a 6-atom Co cluster on Ru(0001), with a quarter layer of O in hcp hollows (2×2), lowest form found, unreacted with the surface by r2SCAN+rVV10 (remark: this method missed its lab check; a much lower form may have been missed; a larger cell may hold a lower, longer shape; rests on an intact structure that is metastable against reacting with the surface; the slab's magnetism may be an artefact; the reference is hcp Co, though this method puts fcc lower) => formation energy per metal atom (reference: bulk metal) 0.89 eV
Pt_4 cluster on the clean distorted cubic TaN(100) surface, lowest-lying isomer found, unreacted with the support by r2SCAN+rVV10 (remark: this method missed its lab check; rests on an intact structure that is metastable against reacting with the surface; the slab's magnetism may be an artefact; a soft, vacancy-free slab, unlike the real crystal) => formation energy per metal atom (reference: bulk metal) 0.47 eV, binding energy per atom relative to free atoms (positive = bound) 5.64 eV, E_frag (2 + 2 atoms, fragments adsorbed) 1.28 eV